First-principles data

We ran HSE06 on CsAsO2 (space group C2/m) and found that its calculated electronic band gap is 3.06 eV.

We ran r2SCAN on RhP3 (space group R-3c) and found that its calculated electronic band gap is 0.00 eV.

We ran G0W0 with spin-orbit coupling on Tl2SiSe3 (space group P-1) and found that its calculated electronic band gap is 2.49 eV. Measurements on Tl2SiSe3 (phase not stated) find a band gap of 2.1 eV.

When Ge2SbTe3Cl (space group R3m) is calculated with r2SCAN+rVV10, the calculated electronic band gap is 0.75 eV.

When KNaCl2 (space group P4/mmm) is calculated with r2SCAN+rVV10, the calculated electronic band gap is 5.47 eV.

When Zr2NbSi (space group I-4) is calculated with r2SCAN, the calculated electronic band gap is 0.00 eV.

We ran HSE06 on AuSiP (space group P63mc) and found that its calculated electronic band gap is 1.37 eV.

We ran HSE06 on PtSnSe (space group Pca21) and found that its calculated electronic band gap is 0.69 eV.